{"formula": "Sn3Ag2YSe6", "sg": "#12", "xc": "r2SCAN+rVV10", "Se 4p orbital occupancy per atom": 4.6, "band center ε_4p − EF of occupied Se states [eV]": -3.16}